DFT results

Q: What does RPBE on r2SCAN geometries give for the recoil ejection of Mo from the surface of monolayer of MoS2, with one top S in 16 missing (kick along the outward normal to the Mo atom, which has 6 Mo-S bonds to the surface and lies 1.55 Å below the highest atom, 1.40 nm² cell at 0 K) (remark: not checked against measurements)?
A: The unrelaxed removal energy of neutral Mo (all atoms fixed) is 13.12 eV.